Simulation summary

- rhombohedral aluminum carbide, carriers: electrons: a thermal average over PBEsol's bands (fitted to HSE06's) (remark: not converged) HSE06 conductivity effective mass of electrons 0.549 mₑ